First-principles data

According to HSE06+D3(BJ), Ti2HfS6 (C2/m) has a highest zone-centre vibration of the computed cell of 391.8 cm⁻¹.
At the HSE06 hybrid DFT level, KBrCl2 (R-3m) shows a highest zone-centre vibration of the computed cell of 282.3 cm⁻¹ and an energy of mixing from KBr3 and KCl3 in the R-3m structure of -89.53 meV/atom.
According to HSE06 hybrid DFT, AlGaCu2SeS3 (P1) has a highest zone-centre vibration of the computed cell of 433.8 cm⁻¹ and an energy of mixing from Cu2GaAlSe4 and Cu2GaAlS4 in the I-4 structure of 5.430 meV/atom.
According to optPBE-vdW, RuAlCl6 (R-3m) (+2% uniaxial strain along [0001]) (remark: not the ground state) has a highest zone-centre vibration of the computed cell of 374.1 cm⁻¹, a largest spin moment on one atom of 0.778 μB, an energy relative to the unstrained cell of 2.110 meV/atom and a uniaxial stress, positive in tension of 1.279 GPa.
At the r2SCAN+rVV10 level, CdGe3I8 (R-3m) shows a highest zone-centre vibration of the computed cell of 171.7 cm⁻¹ and an energy of mixing from GeI2 and CdI2 in the R-3m structure of 3.488 meV/atom.
At the HSE06+D3 level, Al4TeSeS2Br4 (P1) shows a highest zone-centre vibration of the computed cell of 500.7 cm⁻¹ and an energy of mixing from Al2SeSBr2 and Al2TeSBr2 in the P-1 structure of 3.790 meV/atom.
According to MACE-MPA-0+D3(BJ) (machine-learned potential), Bi3SbSi2O10 (P1) has a highest zone-centre vibration of the computed cell of 988.7 cm⁻¹.
At the r2SCAN meta-GGA level, InAg2Cl3 (Immm) shows a highest zone-centre vibration of the computed cell of 226.1 cm⁻¹.